Computed values

Ru2Ga3 in I4/mmm, no. 139, +0.75% uniaxial strain along [100] by HISS => density of electronic states g(E) within roughly 0.2 eV on either side of the Fermi level 0.231 states/eV per atom, E_strained − E_unstrained 0.611 meV atom⁻¹, uniaxial stress σ (positive in tension) 1.946 GPa
RbCuSe in I4/mmm, no. 139 by r2SCAN+D3(BJ)-ATM => mean electronic dielectric constant ε∞ 3.469, n∞ (orientational average) 1.863
CaCuAl6 in P4/mmm, no. 123 by HSE06 hybrid DFT => calculated VBM–CBM gap 0.0 eV
Sc2Se3 in Immm, no. 71 by DFT (PBEsol) (remark: without LO-TO splitting) => top zone-centre optical mode 278 cm⁻¹
Mg3CdO4 in Pmmm, -0.75% uniaxial strain along [100] by HSE06 hybrid DFT => calculated VBM–CBM gap 3.5 eV
Fe2CoPt6Ni3 in C2/m, no. 12 by DFT (PBEsol) => mean atomic volume 13 Å^3/atom
MgScCu4 in F-43m, no. 216 by HSE06 hybrid DFT => mean atomic volume 15 Å^3/atom
NiCu4 in I4/m, +1.2% biaxial strain in the (001) plane by HSE06 hybrid DFT => calculated VBM–CBM gap 0.0 eV; vs experimental value: unstrained Cu0.8Ni0.2 (alloy): band gap = 0 eV (metallic, no gap)